Task: estimate the r2SCAN result for SnGe3O8 (Immm).
Answer: formation energy -1.8 eV/atom

Q: What does HSE06 give for orthorhombic perovskite ErAlO3?
A: The formation energy is -3.5 eV/atom.

Task: estimate the HSE06+D3 result for CdAlSbTe (Pmn21).
Answer: formation energy -0.3 eV/atom

Task: estimate the r2SCAN result for ScZr2Sb (I-4).
Answer: formation energy -0.6 eV/atom

In experiments on Sr(N3)2 (Fddd), the formation enthalpy is 8.8 kJ/mol, or 0.013 eV/atom (298 K).
Q: What does r2SCAN give for Sr(N3)2 (Fddd)?
A: The formation energy is -0.2 eV/atom.

Task: estimate the r2SCAN+rVV10 result for LuCo3NiB (Cmmm).
Answer: formation energy -0.3 eV/atom

When V3Ge (Pm-3n) is measured, the formation enthalpy is -141.2 kJ/mol (cubic, 298 K).
Task: estimate the PBEsol result for A15 V3Ge (Pm-3n).
Answer: formation energy -0.4 eV/atom

Task: estimate the r2SCAN result for Ba2TaO4 (I4/mmm).
Answer: formation energy -3.0 eV/atom

Q: What does r2SCAN give for Ba2IrO4 (I4/mmm)?
A: The formation energy is -2.1 eV/atom.

Q: What does r2SCAN give for CuIn5Se4S4 (F-43m)?
A: The formation energy is -0.7 eV/atom.

Q: What does r2SCAN give for ZrGeSi (Cmcm)?
A: The formation energy is -0.6 eV/atom.

Q: What does r2SCAN+rVV10 give for Ta2PdSe6 (C2/m)?
A: The formation energy is -0.8 eV/atom.